Calculated properties

With mTASK, we obtain for MnSe (P3̄m1) (ε_biax = +2% in the (0001) plane, all other strains zero) a highest spin magnetic moment among all atomic sites of 4.552 μ_B.
With HSE06, we obtain for Sr₂IrBiO₆ (P1̄) (remark: not the ground state) a highest spin magnetic moment among all atomic sites of 1.039 μ_B.